| Crystal | Space group | Case | Functional | Remark | Result |
|---|---|---|---|---|---|
| methylated amorphous SiO₂ with 2.8 × 10¹⁴ Si-CH₃/cm² and 1.4 × 10¹⁴ OH/cm² (SiOCH model) | - | tetraisopropoxohafnium adsorbed, 1.45 nm² cell, gas at 10 Pa | transition-state theory on rev-vdW-DF2//r²SCAN+rVV10 | not checked against measurements; one patch of a glass that a learned potential made; the slab may have a lower form | log10(equilibrium coverage) of the molecularly adsorbed species at 250 °C, as a fraction of sites and with reactions neglected -7.7 |
| GaAs (F-43m) at a substitutional O doping level of 8.1×10²⁰ cm⁻³ (As-site dopant fraction x = 3.7%) | - | periodic array of neutral dopants, at the undoped r2SCAN lattice, no spin-orbit coupling | TASK on r²SCAN geometries | not checked against measurements | calculated average position of the impurity-derived gap band with respect to the valence band top 1.12 eV; calculated onset of the in-gap impurity band (VBM set to zero) 0.10 eV; calculated maximum energy of the in-gap impurity band (IB), referenced to E_v 1.60 eV; degree of filling of the impurity band in the forbidden gap 50 %; projection of the in-gap impurity band onto the O atom 9 %; contribution of the atoms neighboring O to the in-gap impurity band 38 % |
| HfZrO₄ | Pc, No. 7 | Al–vacancy complex (Al_Hf–V_O), polar orthorhombic phase, Hf and Zr in alternate (001) planes, charge +2, spin 1/2, on the O site with 2 Hf and 2 Zr at a mean 2.19 Å, about C1 symmetry, nucleus: Al with 6 O at 1.91 to 1.96 Å, part of the defect, 1.94 Å from the atom with the most spin | HSE06 hybrid DFT | the isotropic part lacks core polarization | isotropic ²⁷Al HFCC -26.6 MHz; ²⁷Al dipolar hyperfine coupling b (A_∥ = a_iso + 2b) 0.99 MHz |
| sublimation 1/2 Li2(hmds)2(C4H10O)2(s) → LiC10H28NOSi2(g) (C4H10O has SMILES CCOCC) | - | molecular crystal, space group P-4n2, 2 formula units per primitive cell | r²SCAN-D4//rev-vdW-DF2 | the same calculation in rev-vdW-DF2 missed its lab check on differences between like compounds | energy of sublimation in the static-lattice approximation 148.9 kJ/mol; subl. enthalpy (298 K, ΔE_static − 2RT approximation) 143.9 kJ/mol |
| amorphous phase of In-Ga-Zn-O with 2:3:1 cation stoichiometry | - | O atom (bonded to 2 Ga and 1 Zn; 3.23 Å from the defect) at interstitial H (charge -1; as a hydroxyl; nearest metals Ga at 2.3 Å, Ga at 2.4 Å, Ga at 2.5 Å, In at 2.5 Å and In at 2.8 Å) | r2SCAN meta-GGA | not checked against measurements; a learned potential made the glass; it may ionize in a larger cell; metals trap two of the electrons, and in HSE06 such forms are almost never as stable as charge +1; without the cell's charged background, about 0.2 eV higher per unit of positive charge; with the core hole its sign may differ | initial-state O 1s core-level binding energy shift relative to the O average in the defect-free film -0.38 eV; initial-state ΔBE(O 1s) vs. the same atom without the defect -0.03 eV |
| the gas-phase silylation Zn(C2H5)2 + SiH4 → Zn(C2H5)(SiH3) + C2H6 | - | - | ωB97X-D3(BJ) | - | distance between the newly bonded H and C atoms in the second product 1.10 Å; Mayer bond index for the H-C bond formed in the second product 0.98 |
| aqueous [Zn(CH₂N₅)(OH)(H₂O)₂] complex | - | tetrahedral, singlet, ligand bound by 1 ring N; ligand, in any protonation state: 5-aminotetrazolate | ωB97M-V/SMD//B3LYP-D4 with 12 explicit outer waters | - | summed IAO partial charge of the outer waters -0.10 e |
| gas-phase reaction CH3CHCHCCH → CH2CHCHCCH + H | - | - | CCSD(T)//PBE0-D3(BJ) | - | ΔH_rxn at 298 K 350.7 kJ/mol |
| CH₃I(a) → CH₃(a) + I(a) on the Si-terminated (112) face of the tetragonal polymorph of MoSi₂ | - | - | r²SCAN+rVV10//rev-vdW-DF2 | not checked against measurements | reaction energy at infinite separation of the adsorbed species -2.30 eV |
| amorphous InGaZnO₄ cooled from the melt at 270 K/ps | - | O atom (bonded to 2 In and 1 Ga; 2.88 Å from the defect) at interstitial H (charge -1; as a hydroxyl; nearest metals In at 2.7 Å, In at 2.8 Å, Ga at 3.2 Å, In at 3.5 Å and Zn at 3.5 Å) | HSE06 on r²SCAN geometries | such values missed their lab check; a learned potential made the glass; it may ionize in a larger cell; metals trap two of the electrons, and in HSE06 such forms are almost never as stable as charge +1 | ¹⁷O NMR quadrupolar coupling parameter C_Q 5.12 MHz |
| a bilayer of PtSSe (S-Pt-Se from the bottom) on H-MoTe2 in AbA BcA stacking | - | sites lettered from the bottom, anions in capitals, strained to a common lattice | r²SCAN+rVV10 | not checked against measurements | calculated band gap 0.67 eV |
| perovskite SrTiO₃ supercell of 8 formula units with 1 Ti replaced by Ca and 1 O removed | - | lowest arrangement found, stress-free, space group P1, pseudocubic axes a ≤ b ≤ c, single domain at 0 K and fixed strain | GGA-PBEsol | the same calculation in r2SCAN+rVV10 missed its lab check; a very soft mode makes the permittivity uncertain along one axis; the cell is polar, so this may be a frozen ferroelectric's response; omits the quantum motion that keeps real SrTiO3 non-polar | mean static dielectric constant ε_0 92.0; total (electronic + ionic) dielectric constant along a 65.2; static dielectric constant along b 140; static relative permittivity along the c axis 71.1 |
| single Cu adatom at an Mg-substituted close-packed step of Cu(100), with every second edge atom replaced by Mg | - | - | transition-state theory on r²SCAN+rVV10 | this method missed its lab check on barriers; the search for paths was incomplete; the adatom is metastable, as it's lower once it enters or rearranges the surface; the added element's arrangement is assumed | step-edge diffusion hop rate per path along the lower side of the step at 25 °C 450 s⁻¹; step-edge diffusion hop rate per path along the lower side of the step at 100 °C 45000 s⁻¹; step-edge diffusion hop rate per path along the lower side of the step at 250 °C 8.3e+06 s⁻¹; step-edge diffusion hop rate per path along the lower side of the step at 400 °C 1.5e+08 s⁻¹ |
| Ta_4 supported on bare W₂N(001) with the tetragonal β-Mo₂N structure | - | lowest heaped or upright form | GGA-PBEsol | the surface is metastable, as it has a lower form | r_min(Ta-Ta) within the cluster 2.57 Å; shortest distance to a surface N atom 2.11 Å; Bader net charge on the supported cluster (positive = electron-deficient) 1.31 e; Σm_Hirshfeld over the cluster atoms (spin only) 1.5 Bohr magnetons; adhesion energy from a single-point free-cluster reference at the supported geometry (positive if bound) 11.62 eV |
| diamond cubic Si | Fd3̄m, No. 227 | Cd interstitial (Cdᵢ), net spin 0 μB at charge +2 and 1 μB at charge +1 | r2SCAN meta-GGA | one charge is never the lowest (negative U) | mass-weighted lattice relaxation ΔQ between the +2 and +1 charge states 0.28 amu^½ Å; ΔR_max between charge states +2 and +1 0.01 Å |
| cerium-doped HfO₂, monoclinic P21/c polymorph, 6.25% cation-site doping | - | clamped to the polar phase's (111) plane at +2% biaxial strain, in its own lowest orientation, one quasi-random Hf30Ce2O64 cell | r²SCAN+rVV10 | not checked against measurements | short lattice constant of the pseudocubic cell 4.965 Å; b_pc (a_pc ≤ b_pc ≤ c_pc) 5.118 Å; longest pseudocubic axis 5.324 Å |
| amorphous phase of In-Ga-Zn-O with 1:1:2 cation stoichiometry | - | O atom (bonded to 2 In and 1 Zn; 3.47 Å from the defect) at interstitial H (charge -1; as H on metal; nearest metals Zn at 1.5 Å, In at 2.0 Å, In at 3.3 Å, Zn at 3.6 Å and In at 3.7 Å) | r2SCAN meta-GGA | such values missed their lab check; a learned potential made the glass; usually not the lowest form at this charge; includes a lasting rearrangement of the glass | ¹⁷O NMR quadrupolar coupling parameter C_Q 4.01 MHz; quadrupolar asymmetry parameter η_Q 0.33 |
| aqueous [CuF(H₂O)₂] complex | - | T-shaped, singlet | B3LYP-D4/C-PCM with no outer waters | - | highest ν_harm 3844 cm-1 |
| C | Fd-3m | interstitial H, charge -1 | r2SCAN meta-GGA | such values missed their lab check | C 1s binding-energy shift from the defect-free crystal in the initial-state approximation (average of 2 atoms 1.2 Å from the defect center) -3.74 eV; C 1s binding-energy shift from the defect-free crystal in the initial-state approximation (average of 6 atoms 2.0 Å from the defect center) -1.17 eV; C 1s binding-energy shift from the defect-free crystal in the initial-state approximation (average of 7 atoms 2.6 Å from the defect center) -0.71 eV |
| zinc blende ZnO with Li on 16.7% of the cation sites and B on 16.7% of the cation sites | - | stress-free, one quasi-random Zn32Li8B8O48 cell | GGA-PBEsol | not checked against measurements | total energy relative to the wurtzite structure -5.0 meV per formula unit |
| HBr adsorbed on amorphous HfO₂ (F: 6.7 nm⁻²) | - | coverage 0.84 per nm², intact | RPBE-D3//r²SCAN+rVV10 | not checked against measurements; one small patch, and a learned potential made the glass; the surface is metastable, as it has a lower form; at best metastable, as a reacted form is lower in r2SCAN+rVV10; a bond of the surface opens | adsorption energy E_ads (negative = exothermic) -0.45 eV |
| elementary step CHC(CH)N* + * → CHCCH* + N* on Mo(111) | - | - | optB88-vdW//rev-vdW-DF2 | the same calculation in rev-vdW-DF2 missed its lab check | reaction barrier measured from the adsorbed reactant 0.68 eV |
| B at the Ir(111)‖3C-SiC(111) coincidence interface, SiC being Si-terminated | - | one solute atom per 0.77 nm², matched at 4:3 surface cells, rotated by 30°, SiC strained by 1.9% and 1.9% | GGA-PBEsol | the same calculation in r2SCAN missed its lab check; an idealized interface, with no sites tried inside the SiC; the conductor would break within itself first | effect of solute on work of separation, per solute atom, Rice-Wang (positive = cohesion-enhancing, negative = embrittling), Ir-side fracture surface carrying the solute -0.04 eV |
| cleavage of bromine from surface-bound NbBr₄, with NbBr₃ and Br both staying adsorbed, on NbSi₂(101̄2) terminated by silicon | - | - | harmonic transition-state theory on r²SCAN+rVV10//rev-vdW-DF2 | the same calculation in rev-vdW-DF2 missed its lab check on barriers | log₁₀ of the forward rate constant k_f (s⁻¹) at 200 °C 11.3; log₁₀ of the forward rate constant k_f (s⁻¹) at 300 °C 11.5; log₁₀ of the forward rate constant k_f (s⁻¹) at 400 °C 11.7 |